DFT results

Compound	Case	Functional	Remark	Decadic logarithm of the reverse reaction rate constant, k in s⁻¹, at 250 °C	log10 of the reaction probability per impingement at T = 250 °C
clean W(110)	reaction Mo(NMe2)4 → C8H23MoN4* + H* (by C-H scission; Mo(NMe2)4 = tetrakis(dimethylamido)molybdenum) at a full inhibitor layer of aniline (bound by aniline → C6H6N* + ½ H2; 2.7 per nm²), less one molecule per cell,, 1.48 nm² supercell, gas pressure 10 Pa	transition-state theory on rev-vdW-DF2//r²SCAN+rVV10	not checked against measurements; an unconfirmed saddle; with estimated vibrations	0.2	-8.2